| Crystal | Symmetry | Functional | Energy above the hull (EAH) [meV/atom] | Atomization energy per atom [eV/atom] | Density [g/cc] | ΔHf (incl. SOC) [eV/atom] |
|---|---|---|---|---|---|---|
| Ba10N5IBr4 | R-3m, #166 | r2SCAN+rVV10 | 1 | 4.14 | 5.36 | -1.456 |